Simulation summary

Within MACE-MPA-0 (machine-learned potential), GaIn2Sc2N5 (No. 8) (+4.5% shear strain between [100] and [010]) is found to have a strain energy of 4.824 meV per atom and a shear stress τ of 2.591 GPa. Within MEAM (force field), zinc-blende SiC (-1.5% uniaxial strain along [001], other dimensions held) is found to have a strain energy of 2.920 meV per atom and a σ (uniaxial, tension positive) of -6.067 GPa. Within PET-OMAD-S+D3(BJ) (machine-learned potential), ordered Mg0.5Zn0.5O (No. 156) (+2% uniaxial strain along [0001]) is found to have a strain energy of 1.680 meV per atom and a σ (uniaxial, tension positive) of 2.471 GPa. Within SevenNet-0 (machine-learned potential), rutile VO2 (P42/mnm) (+1.6% biaxial strain in the (001) plane) is found to have a strain energy of 2.565 meV per atom and a mean biaxial stress (tension positive) of 1.543 GPa.